First-principles data

At the HSE06 level, ScNbSi (scandium niobium silicide) (space group P4/nmm) shows a volume of 18.5 Å³ per atom.

In experiments on AuIn (phase not stated), the formation enthalpy is -10.8 kcal/mol (298.15 K). According to PBEsol, AuIn (space group Pnma) has a formation energy of -0.22 eV per atom.

At the r2SCAN level, ordered V₃Mo₀.₅W₁.₅ (space group Amm2) (remark: without LO-TO splitting) shows a highest zone-center phonon frequency of 301 cm⁻¹.

According to HSE06, ordered Si₀.₅Ge₀.₁₂₅Sn₀.₃₇₅ (space group Cmm2) ((001) biaxial strain, ε = +4.5%) has a volume of 26.8 Å³ per atom.